First-principles data

Within DFT-HSE06, monoclinic BaCa7Ge16O40 (C2) is found to have a theoretical band gap with spin-orbit coupling of 4.49 eV, a density of 4.96 g/cm³ and an energy above competing phases of 24 meV/atom. rhombohedral O7SSe8Zr8 (R3) was studied in r2SCANh, where its theoretical band gap with spin-orbit coupling equals 2.47 eV, its density equals 6.01 g/cm³ and its energy above competing phases equals 75 meV/atom. tetragonal As32GeMg8Si16Zn7 (I-4) was studied in r2SCANh, where its theoretical band gap with spin-orbit coupling equals 0.62 eV, its density equals 4.11 g/cm³ and its energy above competing phases equals 37 meV/atom. Within DFT-HSE06, cubic AlIn7P8 (F-43m) is found to have a theoretical band gap with spin-orbit coupling of 1.62 eV, a density of 4.48 g/cm³ and an energy above competing phases of 11 meV/atom.